{"compound": "tetragonal WAg₃", "space_group": "I4/mmm", "method": "SevenNet-l3i5 (machine-learned potential)", "elastic constant C44 [GPa]": 61.14, "νH": 0.373, "longitudinal sound velocity vl (polycrystalline) [km s⁻¹]": 3.884, "polycrystalline transverse sound velocity [km s⁻¹]": 1.749, "θD from elastic constants [K]": 226.4}
{"compound": "Li2ZnMnO4", "space_group": "P-6m2", "method": "PET-OMat-S (machine-learned potential)", "elastic constant C44 [GPa]": 56.07}
{"compound": "rhombohedral AgScPt₃O₈", "space_group": "R3m", "method": "MACE-MPA-0+D3(BJ) (machine-learned potential)", "elastic constant C44 [GPa]": 15.28, "νH": 0.402, "longitudinal sound velocity vl (polycrystalline) [km s⁻¹]": 4.578, "polycrystalline transverse sound velocity [km s⁻¹]": 1.852, "θD from elastic constants [K]": 269.1}
{"compound": "TaSi4C5", "space_group": "R3m", "method": "PET-OMat-S (machine-learned potential)", "elastic constant C44 [GPa]": 77.71, "νH": 0.247, "longitudinal sound velocity vl (polycrystalline) [km s⁻¹]": 8.355, "polycrystalline transverse sound velocity [km s⁻¹]": 4.840, "θD from elastic constants [K]": 714.0}
{"compound": "MnFe3Pd2Pt2", "space_group": "P4mm", "method": "PET-OMat-S (machine-learned potential)", "elastic constant C44 [GPa]": 92.88, "νH": 0.302, "longitudinal sound velocity vl (polycrystalline) [km s⁻¹]": 4.548, "polycrystalline transverse sound velocity [km s⁻¹]": 2.423, "θD from elastic constants [K]": 333.1}
{"compound": "zincite (zinc monoxide)", "method": "PET-MAD-S 1.6 (machine-learned potential)", "elastic constant C44 [GPa]": 37.76, "expt.": "C44 42.47 GPa (hexagonal, single crystal, 298 K)"}
{"compound": "tetragonal La₆MgInC₂", "space_group": "P4/mmm", "method": "SevenNet-0 (machine-learned potential)", "elastic constant C44 [GPa]": 15.62}
{"compound": "hexagonal Li₂MgSn", "space_group": "P6₃/mmc", "method": "PET-MAD-S 1.6 (machine-learned potential)", "elastic constant C44 [GPa]": 13.19, "νH": 0.210, "longitudinal sound velocity vl (polycrystalline) [km s⁻¹]": 4.544, "polycrystalline transverse sound velocity [km s⁻¹]": 2.753, "θD from elastic constants [K]": 325.3}
{"compound": "trigonal MnRuCo₂Ge₂", "space_group": "P3̄m1", "method": "PET-OMat-S (machine-learned potential)", "elastic constant C44 [GPa]": 73.61}
{"compound": "Mo4Ag", "space_group": "I4/mmm", "method": "SevenNet-l3i5 (machine-learned potential)", "elastic constant C44 [GPa]": 43.93}
{"compound": "tetragonal Pt₃Ni₃GeSi₂", "space_group": "I4̄m2", "method": "PET-OMat-S (machine-learned potential)", "elastic constant C44 [GPa]": 51.63}
{"compound": "CaF2-type cobalt disilicide", "method": "PBEsol", "elastic constant C44 [GPa]": 93.17, "νH": 0.333, "longitudinal sound velocity vl (polycrystalline) [km s⁻¹]": 7.568, "polycrystalline transverse sound velocity [km s⁻¹]": 3.784, "θD from elastic constants [K]": 544.6, "expt.": "C44 84 GPa (single crystal, 298 K, ultrasonic), Debye temperature 520 K (calorimetric, low-temperature specific heat)"}
{"compound": "rhombohedral Li₈NbO₆", "space_group": "R3̄", "method": "PET-OMat-S (machine-learned potential)", "elastic constant C44 [GPa]": 63.55, "νH": 0.317, "longitudinal sound velocity vl (polycrystalline) [km s⁻¹]": 7.110, "polycrystalline transverse sound velocity [km s⁻¹]": 3.679, "θD from elastic constants [K]": 591.7}
{"compound": "hexagonal Ti₂NCl", "space_group": "P6̄m2", "method": "PET-OMAD-S (machine-learned potential)", "elastic constant C44 [GPa]": 118.7, "νH": 0.192, "longitudinal sound velocity vl (polycrystalline) [km s⁻¹]": 7.521, "polycrystalline transverse sound velocity [km s⁻¹]": 4.643, "θD from elastic constants [K]": 667.5}
{"compound": "rhombohedral K₃Li₃PAs", "space_group": "R3m", "method": "PET-MAD-S 1.6 (machine-learned potential)", "elastic constant C44 [GPa]": 10.00, "νH": 0.353, "longitudinal sound velocity vl (polycrystalline) [km s⁻¹]": 3.819, "polycrystalline transverse sound velocity [km s⁻¹]": 1.819, "θD from elastic constants [K]": 202.1}
{"compound": "trigonal ZnHg₂STe₂", "space_group": "P3m1", "method": "Stillinger-Weber (force field)", "elastic constant C44 [GPa]": 17.55, "νH": 0.346, "longitudinal sound velocity vl (polycrystalline) [km s⁻¹]": 3.214, "polycrystalline transverse sound velocity [km s⁻¹]": 1.558, "θD from elastic constants [K]": 170.2}